We ran r²SCAN on monoclinic Y$_{3}$Te$_{2}$S$_{2}$ [#12] and found that its formation energy is -2.0 eV/atom.